Crystal & Symmetry & Functional & Net moment [μB/atom] \\
\hline
Fe5Co2Ni3 & C2/m, #12 & DFT-r2SCAN & 2.08 \\
MgVSiO5 & P1 & r2SCAN+U & 0.00 \\
TiNb5Co6 & Immm, #71 & DFT-r2SCAN & 0.88 \\
La2CoSi3 & Fmmm & DFT-r2SCAN & 0.00 \\